Simulation summary

PdSmGe [Pnma]; linear response in r2SCAN; electron-phonon coupling λ 0.689
Ni<sub>4</sub>CaP<sub>2</sub> [P4<sub>2</sub>/mnm]; linear response in r2SCAN; electron-phonon coupling λ 0.30
Sc<sub>5</sub>CO<sub>5</sub> [C2/m]; linear response in r2SCAN; electron-phonon coupling λ 0.259
CaN2Nb [R-3m]; linear response in PBEsol; electron-phonon coupling λ 1.18